Computed values

Task: estimate the DFT (r2SCAN) result for strontium tungstate (SrWO4) (P6222).
Answer: volume 20 Å³/atom

Q: What does HSE06, on the structure from r2SCAN+rVV10, of the electrons alone, at long wavelengths give for magnesium antimonate (MgSb2O6) (P42/mnm)?
A: The refractive index in HSE06 is 1.916 and the birefringence in HSE06 is 0.084.
In experiments on it, the refractive index is 1.885 (bystromite, at 589 nm).

Task: estimate the phonons alone in r2SCAN, at 300 K result for NaSrAg2As2 (P-3m1).
Answer: mean free path of electrons at 300 K in r2SCAN 11.6 nm

Task: estimate the r2SCAN, harmonic result for NaAcTe2 (R-3m) (element: Na).
Answer: root-mean-square displacement of Na along one axis at 298 K by r2SCAN 0.181 Å

Task: estimate the DFT (r2SCAN) result for CaMgPd (P-62m) (wavelength: 633, thickness: 10).
Answer: least plasma energy over polarisations 4.17 eV, reflectance at 633 nm 76 %, plasmonic quality −ε1/ε2 at 633 nm 1.63, lightness L* 87, redness a* -2 and yellowness b* 14

Q: What does r2SCAN+rVV10 give for GaGeTe2 (R3m)?
A: The density is 5.67 g/cm³, the energy above competing phases is 50 meV/atom and the cohesive energy is 3.23 eV/atom.

Task: estimate the DFT (r2SCAN) result for NaLaGe2Se4 (Cm).
Answer: electron mass in the lightest direction 0.27 mₑ, electron mass in the heaviest direction 1.36 mₑ, density-of-states mass of the electrons 0.81 mₑ, electrons' distance to the next band at their edge 0.55 eV, electrons' least distance to the next band, among the states near their edge 0.49 eV and distance from the electrons' edge to the other spin's 0.00 eV

Task: estimate the hybrid DFT (HSE06) result for Cs2CuPdI5 (Pmm2).
Answer: theoretical least direct gap 1.46 eV

Q: What does r2SCAN+rVV10 give for bismuth bromide (BiBr3) (C2/m)?
A: The formation energy is -0.8 eV/atom.
When BiBr3 (P21/c) is measured, the formation enthalpy is -0.715 eV/atom (298 K).

Q: What does DFT (PBEsol) give for Na2LiMg3Sb3 (P-6)?
A: The density is 3.53 g/cm³.

Q: What does r2SCAN+rVV10 give for sodium hexachloroplumbate (Na2PbCl6) (P312)?
A: The volume is 26 Å³/atom.

Q: What does DFT (r2SCAN) give for niobium oxide dibromide (NbOBr2) (C2)?
A: The electron mass in the lightest direction is 0.46 mₑ, the electron mass in the heaviest direction is 9.98 mₑ, the density-of-states mass of the electrons is 1.63 mₑ, the electrons' distance to the next band at their edge is 0.61 eV, the electrons' least distance to the next band, among the states near their edge is 0.28 eV and the hole mass in the lightest direction is 5.95 mₑ.